Computed values

Within DFT-HSE06, a Cd atom occupying an Al lattice site in α-aluminium oxide in R-3c, rhombohedral (charge 0, spin 1/2, about C1 symmetry, nucleus: Cd with 6 O at 2.03 to 2.23 Å, part of the defect, 2.18 Å from the atom with the most spin) (remark: the isotropic part lacks core polarization) is found to have an A_iso(¹¹¹Cd) of 433 MHz and an axial part (A∥ − a_iso)/2 of the cadmium-111 hyperfine interaction of -67.0 MHz.